Computed values

According to optB86b-vdW, rhombohedral NbTeSe [R3m, no. 160] has a volumetric mass density of 6.86 g cm⁻³, an energy above the lowest-energy combination of other phases of 27 meV atom⁻¹ and a D(E_F) of 1.17 per eV per atom.
At the an optimally tuned hybrid with spin-orbit coupling level, AgCdGaTe3 [C2221] shows a calculated band gap of 1.26 eV.
At the r2SCAN+rVV10 level, the (10-1) facet of monoclinic In7LuSe20 [Cm, no. 8] shows an E_surf of 0.15 J/m^2.
At the r2SCAN+rVV10 level, the (100) surface of MgAl2Te4 [I-4] shows a VBM depth below vacuum of 5.65 eV.
At the r2SCAN+rVV10 level, orthorhombic CdLi2GeS4 [Pmn21, no. 31] shows a volumetric mass density of 3.23 g cm⁻³, an energy above the lowest-energy combination of other phases of -11 meV atom⁻¹ and a cohesive energy (E_coh) of 3.60 eV per atom.
At the r2SCAN level, the (110) facet of orthorhombic NiY2Tb [Pnma, no. 62] shows an E_surf of 1.18 J/m^2.
At the r2SCAN level, the (100) facet of orthorhombic Ga3Co2Ho [Cmcm, no. 63] shows a r2SCAN-calculated energy of nondissociative adsorption of NH3 of -1.11 eV.
According to the study of a defect (r2SCAN+rVV10, against HSE06's band edges), C-site Si in triclinic C5H7ON3S·3H2O [P-1, no. 2] has a defect formation energy at mid-gap under the most favorable growth conditions of 3.39 eV.
At the r2SCAN level, the (100) facet of clinopyroxene zinc metasilicate [C2/c, no. 15] shows an E_surf of 0.99 J/m^2.
According to r2SCAN, triclinic Sn15Zn16RuAs24N8 [P1, no. 1] has a magnetization M of 0.00 Bohr magnetons per atom.
At the HSE06 level, perovskite lanthanum indate shows a calculated direct gap E_g^dir of 4.31 eV.
At the DD-r2SCANH with spin-orbit coupling level, tetragonal MgKSb [P4/nmm, no. 129] shows a calculated band gap of 2.18 eV.
According to band alignment in G0W0 (on r2SCAN's bands), the (010) facet of fergusonite lutetium niobate [C2/c, no. 15] has a G0W0 ionization potential of the most stable surface of 8.94 eV and an electron affinity χ of the lowest-energy surface from G_0W_0 of 3.25 eV.
At the r2SCAN+rVV10 level, AgC6N5H4 [P-1] shows a depth of the in-gap state of the self-trapped hole of 1.19 eV and an E_ST (hole) of 0.545 eV.
At the DD-RSH-CAM with spin-orbit coupling level, tetragonal ZnLa2BaS5 [I4/mcm, no. 140] shows a calculated band gap of 2.62 eV.
According to r2SCAN, Nb3Zn2N [P4132] has an E_surf for the lowest-energy termination of the most easily formed face of 2.29 J/m^2.
At the RPBE level, the (11-20) facet of hexagonal InY2 [P63/mmc, no. 194] shows an OH adsorption energy (RPBE) of -2.56 eV, an OOH adsorption energy (RPBE) of 2.00 eV and an E_ads(OH) − E_ads(OOH) (RPBE) of -4.558 eV.
According to r2SCAN+rVV10, 8H-ZnS [P63mc] has a CB to CB+1 separation ΔE at the CBM k-point of 0.77 eV, a smallest separation ΔE_min to the next band for near-edge hole states of 0.00 eV, a m_h* along the lightest direction of 1.03 m0, a hole effective mass in the heaviest direction of 1.28 m0, an abs(E_v↑ − E_v↓) of 0.00 eV and an energy separation between the highest and second-highest valence bands at the VBM k-point of 0.00 eV. When ZnS (wurtzite, P63mc) is measured, the hole mass is 0.6 m_e.
At the r2SCAN level, the (110) facet of gupeiite (triiron silicide) shows a work function Φ of 4.73 eV.
At the HSE06, as a correction to r2SCAN+rVV10 level, the (10-14) surface of MgTiN2 [R-3m] shows a HSE06 ionization potential of 4.55 eV and a HSE06 electron affinity of 3.27 eV.
According to r2SCAN, the (311) facet of orthorhombic In2Ru [Fddd, no. 70] has a work function Φ of 4.31 eV.
According to HSE06, tetragonal MgAg2GeO4 [I-4, no. 82] has a calculated direct gap E_g^dir of 2.18 eV and a calculated band-gap energy (incl. SOC) of 1.92 eV.
According to HSE06, a neutral missing O atom in orthorhombic KSbTeO6 [Imma, no. 74] (O-rich regime) has a formation energy of 2.50 eV.
According to r2SCAN, ScNbN2 [Pnma] has a magnetization M of 0.00 Bohr magnetons per atom.